Calculated properties

According to PET-OMat-S (machine-learned potential), Pt$_{2}$GaBi (space group Pmmn, orthorhombic) has a ΔE$_{f}$ of -0.43 eV atom⁻¹. According to PBE+D3(BJ), YSbI6 (space group R3) has a ΔE$_{f}$ of -1.21 eV atom⁻¹.